Calculated properties

Crystal, Space group, System, Functional, "Hole mass by G0W0, in the lightest direction [mₑ]", "Hole mass by G0W0, in the heaviest direction [mₑ]", Density-of-states mass of the holes by G0W0 [mₑ], Assured density-of-states mass of the holes by G0W0 [mₑ], Complexity factor of the holes by G0W0, Assured complexity factor of the holes by G0W0
Mg2PbO4, Pmma, "start: r²SCAN, carriers: holes", G0W0 from r2SCAN, 1.78, 18.44, 6.45, 5.24, 1.8, 1.1